DFT results

Formula, Symmetry, Case, Theory, Remark, Isotropic ¹⁷O hyperfine coupling a [MHz], Axial ¹⁷O hyperfine coupling b (A∥ = a + 2b) [MHz]
alpha-quartz SiO₂, P3₂21, "rhenium substitutional on silicon, charge +1, spin 1, about C2 symmetry, nucleus: O with 2 Si at 1.60 to 1.62 Å, 4.14 Å from the atom with the most spin, mean of 2 alike", r²SCAN on HSE06 geometries, in a test radical the isotropic part was over 25% off the all-electron value, -0.95, -0.30